DFT-LDA predicts that monoclinic Zr2NiGe2 (C2/m) has an electronic density of states near the Fermi level (within about 0.4 eV) of 0.537 states/eV per atom.
DFT (PBEsol) gives ZrMoHfTaC2N2 (C2/m) an electronic density of states near the Fermi level (within about 0.4 eV) of 0.340 states/eV per atom and a frequency of the highest optical mode at Γ in the computed cell of 666.3 cm^-1.
HSE06 hybrid DFT gives a Nb(V) center (next to 6 Al and 6 V) in tetragonal V5Al4 (I4/mmm) (substituted fraction x = 1/15) an electronic density of states near the Fermi level (within about 0.4 eV) of 0.394 states/eV per atom.
WC predicts that Bi substituting for Ti (site 2 of 5) in Ti5V3Al2N6 (P3m1) (5% Bi) has an electronic density of states near the Fermi level (within about 0.4 eV) of 0.526 states/eV per atom.
r2SCAN meta-GGA predicts that a Ru(Ti) center in L12 TiPt3 (substituted fraction x = 1/8) (remark: doubtful) has an electronic density of states near the Fermi level (within about 0.4 eV) of 0.535 states/eV per atom.
HISS predicts that hexagonal In2Se (P63/mmc) (remark: doubtful) has an electronic density of states near the Fermi level (within about 0.4 eV) of 0.226 states/eV per atom.
r2SCAN meta-GGA predicts that a neutral Mo-on-W antisite in WMo3 (Pm-3n) (32-atom cell) has an electronic density of states near the Fermi level (within about 0.4 eV) of 0.558 states/eV per atom.
r²SCAN+SOC predicts that ScPtGaAl (Cmc21) has an electronic density of states near the Fermi level (within about 0.4 eV) of 0.367 states/eV per atom.
rev-vdW-DF2 gives a Ru(i)^× center in tetragonal LaTa2Ru3 (P4/mmm) (24-site supercell) an electronic density of states near the Fermi level (within about 0.4 eV) of 0.638 states/eV per atom.
r2SCAN meta-GGA gives a V(Zn)^× center in cubic FeRhPdZn (F-43m) (32-site supercell) an electronic density of states near the Fermi level (within about 0.4 eV) of 0.517 states/eV per atom, a spin polarisation near the Fermi level of -60.53 %, a total spin magnetic moment of the cell of 34.2 μB and a maximum spin magnetic moment on a single atom of 3.485 μB.
optPBE-vdW predicts that YPdZn (P31m) has an electronic density of states near the Fermi level (within about 0.4 eV) of 0.669 states/eV per atom.
r2SCAN meta-GGA gives orthorhombic Hf4Zr2C3N3 (Pmm2) an electronic density of states near the Fermi level (within about 0.4 eV) of 0.236 states/eV per atom.
HSE12s gives a neutral Al interstitial in CuAlGe (F-43m) (24-atom cell) an electronic density of states near the Fermi level (within about 0.4 eV) of 0.242 states/eV per atom.
DFT (PBEsol) gives vanadium replacing aluminum in L21 Co2FeAl (dopant: V, 12.5%) an electronic density of states near the Fermi level (within about 0.4 eV) of 0.582 states/eV per atom, a spin polarisation near the Fermi level of -20.11 %, a total spin magnetic moment of the cell of 40.83 μB and a maximum spin magnetic moment on a single atom of 2.795 μB.
N12 predicts that rhombohedral Zr2MoFe3 (R-3m) has an electronic density of states near the Fermi level (within about 0.4 eV) of 1.116 states/eV per atom and a maximum spin magnetic moment on a single atom of 1.575 μB.
HSE06 hybrid DFT predicts that orthorhombic CaIrAu (Imma) has an electronic density of states near the Fermi level (within about 0.4 eV) of 0.512 states/eV per atom.
GAM predicts that a Ge(Si) center (next to 8 Mn and 6 Si) in tetragonal Mn3Si4 (I4/mmm) (substituted fraction x = 1/20) has an electronic density of states near the Fermi level (within about 0.4 eV) of 0.538 states/eV per atom, a spin polarisation near the Fermi level of -34.98 %, a total spin magnetic moment of the cell of 3.939 μB and a maximum spin magnetic moment on a single atom of 0.910 μB.
SCAN gives a Mg(i)^× center in hexagonal MgYZn4 (P6/mmm) (36-site supercell) an electronic density of states near the Fermi level (within about 0.4 eV) of 0.428 states/eV per atom.
r2SCAN meta-GGA gives monoclinic Ni2Fe2Co3 (Cm) an electronic density of states near the Fermi level (within about 0.4 eV) of 0.839 states/eV per atom, a spin polarisation near the Fermi level of -68.60 % and a maximum spin magnetic moment on a single atom of 2.759 μB.
TASK predicts that a V(Nb)^× center in monoclinic HfNbSeTe3 (Pm) (24-site supercell) has an electronic density of states near the Fermi level (within about 0.4 eV) of 0.377 states/eV per atom.
r²SCAN+SOC gives a Ge(Si) center (next to 3 Hf and 6 Pt) in orthorhombic ScHfPt4Si2 (Amm2) (dopant: Ge, 12.5%) an electronic density of states near the Fermi level (within about 0.4 eV) of 0.301 states/eV per atom.
DFT (PBEsol) gives a Sr(i)^× center in tetragonal Sr2Zn4InAl3 (P-4m2) (30-site supercell) an electronic density of states near the Fermi level (within about 0.4 eV) of 0.368 states/eV per atom.
BEEF-vdW gives a Pb(In) center in tetragonal Au2CuIn (I-4m2) (substituted fraction x = 1/9) an electronic density of states near the Fermi level (within about 0.4 eV) of 0.287 states/eV per atom.
r²SCAN+SOC predicts that a Mo(Nb) center in tetragonal NbPd3Zn2 (P4/mmm) (substituted fraction x = 1/4) has an electronic density of states near the Fermi level (within about 0.4 eV) of 0.404 states/eV per atom.
r2SCAN meta-GGA predicts that vanadium replacing titanium in tetragonal Ag2CuTiS4 (I-42m) (substituted fraction x = 1/4) has an electronic density of states near the Fermi level (within about 0.4 eV) of 0.482 states/eV per atom.
DFT (PBEsol) gives a Hf(Y) center in tetragonal YZnNiGe2 (I-4m2) (substituted fraction x = 1/5) an electronic density of states near the Fermi level (within about 0.4 eV) of 0.249 states/eV per atom.
DFT (PBEsol) gives Se substituting for N (next to 3 Nb and 3 Ta) in Ta2Nb3CN4 (P-6m2) (1 in 16) an electronic density of states near the Fermi level (within about 0.4 eV) of 0.285 states/eV per atom.
r2SCAN meta-GGA predicts that an In(Al) center (8-fold site) in tetragonal RuRh2Al3 (P4/mmm) (substituted fraction x = 1/12) has an electronic density of states near the Fermi level (within about 0.4 eV) of 0.286 states/eV per atom.
DFT (PBEsol) gives a Cr(Mo) center in cubic TiTaMoRh (F-43m) (substituted fraction x = 1/8) an electronic density of states near the Fermi level (within about 0.4 eV) of 0.560 states/eV per atom.
DFT-LDA gives a V(Mo)^× center in hexagonal MoTiTe4 (P-6m2) (24-site supercell) an electronic density of states near the Fermi level (within about 0.4 eV) of 0.736 states/eV per atom.
HSE06 hybrid DFT predicts that an Ag(Ti) center in CsCl-type TiRu (substituted fraction x = 1/16) has an electronic density of states near the Fermi level (within about 0.4 eV) of 0.253 states/eV per atom.
r2SCAN meta-GGA gives Au substituting for Co (next to 6 Co and 6 Ru) in Ru2IrCo2 (R3m) (25% Au) an electronic density of states near the Fermi level (within about 0.4 eV) of 1.007 states/eV per atom, a spin polarisation near the Fermi level of -10.59 % and a maximum spin magnetic moment on a single atom of 2.053 μB.